DFT results

PBE+D4 predicts that CdHgSe2 (R3m) has a calculated E_LUMO − E_HOMO of 0.000 eV.

HSE06+D3(BJ) predicts that Bi substituting for Se in InGaSeTe (P-6m2) (25% Bi) has a calculated E_LUMO − E_HOMO of 0.000 eV.

GGA-PBE gives nitrogen on the oxygen site (next to 1 W) in WMoO6 (P4mm) (sublattice concentration 1/24) a calculated E_LUMO − E_HOMO of 0.000 eV.

GGA-PBE predicts that a neutral Al vacancy in InGaAlAs3 (P3m1) (24-atom cell) has a calculated E_LUMO − E_HOMO of 0.000 eV.

AM05 predicts that Ga substituting for Pb in PbSnSTe (R3m) (14.3% Ga) has a calculated E_LUMO − E_HOMO of 0.000 eV.

PW91 gives Si substituting for Ga (site 3 of 3) in Ga3AlAs3Sb (P3m1) (1 in 12) a calculated E_LUMO − E_HOMO of 0.000 eV.

GGA-PBE gives tellurium on the phosphorus site in Al2NP (R3m) (sublattice concentration 1/7) a calculated E_LUMO − E_HOMO of 0.000 eV and a calculated largest energy gap near the Fermi level of 0.270 eV.

rev-vdW-DF2 predicts that a neutral zinc antisite on the cadmium site (site 2 of 3) in CdZnSeTe (Cm) (supercell of 24 atoms) has a calculated E_LUMO − E_HOMO of 0.025 eV.

GFN1-xTB (tight binding) gives phosphorus on the sulfur site (site 1 of 7) in W2Mo2S7Te (P3m1) (sublattice concentration 1/21) (remark: doubtful: it relaxed to a cell whose proportions differ from the given one's by over 8%) a calculated E_LUMO − E_HOMO of 0.000 eV.

mBJ gives a neutral oxygen vacancy in rutile HfO2 (P42/mnm) (supercell of 24 atoms) a calculated E_LUMO − E_HOMO of 2.692 eV.

HSE06+D3(BJ) predicts that P substituting for Se (next to 3 Bi and 3 Sb) in BiSb3Se3Te3 (Cm) (1 in 9) has a calculated E_LUMO − E_HOMO of 0.000 eV.

DFT-LDA gives Tl3Al3P3SbAs2 (P31m) a calculated E_LUMO − E_HOMO of 0.000 eV.

optB88-vdW predicts that a neutral sulfur vacancy (site 5 of 5) in Mo4Te3S5 (P1) (supercell of 24 atoms) has a calculated E_LUMO − E_HOMO of 0.000 eV.

r2SCAN meta-GGA gives neutral interstitial ruthenium in Zr4Ru2N (Fd-3m) (supercell of 28 atoms) a calculated E_LUMO − E_HOMO of 0.000 eV.

GGA-PBEsol predicts that a neutral phosphorus vacancy in In3PAs2 (P3m1) (supercell of 24 atoms) (remark: doubtful: the moment doesn't fit the electron count, so bands are partly filled on this k-mesh) has a calculated E_LUMO − E_HOMO of 0.000 eV.

PBE+D3(BJ) predicts that WMoS2Se2 (P3m1) has a calculated E_LUMO − E_HOMO of 0.039 eV.

GGA-PBE gives a neutral tungsten antisite on the tellurium site (next to 3 W) in WMoTe4 (P-6m2) (supercell of 24 atoms) a calculated E_LUMO − E_HOMO of 0.000 eV.

BLYP gives antimony on the selenium site in Bi2O2Se (I4/mmm) (sublattice concentration 1/5) (remark: doubtful: the moment doesn't fit the electron count, so bands are partly filled on this k-mesh) a calculated E_LUMO − E_HOMO of 0.000 eV.

optB88-vdW predicts that niobium on the tungsten site in beta-WSi2 (sublattice concentration 1/9) has a calculated E_LUMO − E_HOMO of 0.000 eV.

GGA-PBE gives neutral interstitial indium in In3P2As (P3m1) (supercell of 24 atoms) a calculated E_LUMO − E_HOMO of 0.000 eV.

GGA-PBEsol gives P substituting for As in LiAsSe2 (C2/m) (1 in 8) a calculated E_LUMO − E_HOMO of 0.118 eV.

optB88-vdW predicts that BiSb3Se6 (Cm) has a calculated E_LUMO − E_HOMO of 0.062 eV.

GGA-PBEsol gives bismuth on the tellurium site (next to 4 Cd) in Cd2HgTe3 (I-4m2) (sublattice concentration 1/15) a calculated E_LUMO − E_HOMO of 0.000 eV.

GGA-PBE gives SbSe26 (C2) a calculated E_LUMO − E_HOMO of 0.000 eV.

PBE0 gives carbon on the nitrogen site (site 2 of 2) in β-Ge3N4 (12.5% C substitution) a calculated E_LUMO − E_HOMO of 0.000 eV.

optB86b-vdW predicts that a neutral hydrogen interstitial in Ga8Se7S (P1) (supercell of 32 atoms) has a calculated E_LUMO − E_HOMO of 0.000 eV.

GGA-PBEsol predicts that Ru4Ge3Si (R3) has a calculated E_LUMO − E_HOMO of 0.151 eV.

HSE06 hybrid DFT predicts that a neutral selenium vacancy in a sheet of HfSSe (supercell of 36 atoms) (remark: doubtful: the step to a band edge, which was taken from another method's bands, may not hold here) has a calculated E_LUMO − E_HOMO of 0.181 eV.

r2SCAN meta-GGA predicts that Al substituting for Si (site 2 of 2) in RuNiSi2 (Pmn21) (25% Al) has a calculated E_LUMO − E_HOMO of 0.000 eV.

GGA-PBEsol predicts that a neutral silicon vacancy (site 2 of 5) in GeSi7 (C2/m) (supercell of 32 atoms) has a calculated E_LUMO − E_HOMO of 0.000 eV.

GGA-PBE gives lead on the indium site (next to 1 As and 3 P) in In6SbAs2P3 (P31m) (16.7% Pb substitution) a calculated E_LUMO − E_HOMO of 0.000 eV.

DFT-LDA predicts that chlorine on the selenium site (site 5 of 5) in Cd4Hg2SSe5 (P3m1) (sublattice concentration 1/15) has a calculated E_LUMO − E_HOMO of 0.000 eV.